Calculated properties

TaNbWSe₅S (Cm) | PBE+D3(BJ) | energy of mixing ΔE_mix (reference states: TaNbWS₆ and TaNbWSe₆, both in space group Cm): -3.792 meV atom⁻¹